DFT results

4H-SiC [P63mc], Al on Si's site next to N on C's site, 4H polytype, charge 0, on the Si site with 4 C at 1.88 to 1.89 Å and the C site with 4 Si at 1.88 to 1.90 Å, atom: N with 3 Si at 1.86 to 1.87 Å and 1 Al at 2.00 Å, part of the defect | r²SCAN ΔSCF (remark: such values missed their lab check) | N 1s XPS chemical shift vs. N on the C site (q = +1) -0.83 eV | N 1s initial-state CLS vs. N_C (q = +1) -0.97 eV | final-state relaxation contribution to the N 1s BE shift (reference: N on the C sublattice at charge +1) 0.14 eV
rutile SnO2 [P42/mnm], N-Zn pair (NO–ZnSn), charge -2, spin 1/2, about C2v symmetry, nucleus: Zn with 1 N at 2.06 Å and 5 O at 2.06 to 2.14 Å, part of the defect, 2.06 Å from the atom with the most spin | DD-PBE0 on HSE06 geometries (remark: the sign means little, as η is near 1) | quadrupole coupling constant of ⁶⁷Zn 15.3 MHz
hydroxylated monoclinic HfO2(-111), with 2.3 terminal OH and 2.3 bridging OH per nm², reaction O-H* + BCl3 → O-BCl2* + HCl (first ligand exchange), 1.31 nm² cell | RPBE//r²SCAN+rVV10 (remark: r2SCAN+rVV10 missed its lab check on barriers; a higher saddle may lie on the way; the saddle may be that of another motion) | transition state energy E_TS referenced to the non-interacting reactants -0.30 eV | reverse reaction barrier, measured from an intermediate 0.41 eV
aqueous cleavage of the Si-O bond of Si(CH3)2-O in the ring Si(CH3)2O(SiH2O)3 (a cluster model of a low-k organosilicate) by water (helped by H3PO4), 3 further explicit waters, etchant at 1 mol/L, direct path with no adduct | PBE0-D3(BJ)/SMD//B3LYP-D4 (remark: this method missed its lab check; the change with temperature is unreliable) | per-bond log10 TST rate (rate in s⁻¹) for 1 M etchant at T = 80 °C -4.2 | per-bond log10 TST rate (rate in s⁻¹) for 1 M etchant at T = 160 °C -2.9